First-principles data

Task: estimate the r²SCAN result for a Zn atom (bonded to 4 O; 2.37 Å from the defect) at an O vacancy holding one H (charge -1; as H on metal; the missing O was bonded to 1 Ga and 2 Zn; nearest metals Ga at 1.6 Å, Zn at 2.4 Å, Zn at 2.8 Å, Zn at 3.3 Å and Ga at 3.3 Å) in amorphous InGaZnO4 of low density (5.53 g/cm³) (remark: such values missed their lab check; a learned potential made the glass; metals trap two of the electrons, and in HSE06 such forms are almost never as stable as charge +1).
Answer: ⁶⁷Zn quadrupolar coupling constant C_Q 33.1 MHz and quadrupolar asymmetry 0.37